r2SCAN+rVV10 predicts that an unsupported 6-cation-layer Hf0.5Zr0.5O2 (001) slab cleaved from the antipolar Pbca phase (indexed on a 10.0 × 5.2 × 5.1 Å cell, Hf and Zr in alternate planes, bare, doped with 1 Si for Hf per 53 Å² cell, dopants in the outermost cation layer) (remark: not checked against measurements) has a mean Δ bond vector, doped vs undoped, in cation layer 1 from the dopant-side face of 0.72 angstrom, a mean Δ bond vector, doped vs undoped, in cation layer 2 from the dopant-side face of 0.20 angstrom, a mean Δ bond vector, doped vs undoped, in cation layer 3 from the dopant-side face of 0.09 angstrom, a mean Δ bond vector, doped vs undoped, in cation layer 4 from the dopant-side face of 0.04 angstrom, a mean Δ bond vector, doped vs undoped, in cation layer 5 from the dopant-side face of 0.01 angstrom and a mean Δ bond vector, doped vs undoped, in cation layer 6 from the dopant-side face of 0.01 angstrom.
TASK on r2SCAN+rVV10 geometries predicts that a polar Pca2_1 Hf0.5Zr0.5O2(001) slab between two RuAl(110) electrodes held at the same potential (8 cation planes thick, ordered alloy, CsCl-type RuAl strained to fit the film, abrupt single-domain model, polarization counted from cubic fluorite, with 1/2 N added for each outermost cation at its top interface, polarized toward the top interface) (remark: the same calculation in HSE06 missed its lab check) has a φBn at the interface where P points from the electrode into the film of 1.95 eV, a conduction-band offset from the electrode Fermi level (P toward the interface) of 1.70 eV, an EF − EV at the interface that the polarisation points away from of 3.40 eV and a p-type Schottky barrier with polarisation pointing towards the interface of 3.65 eV.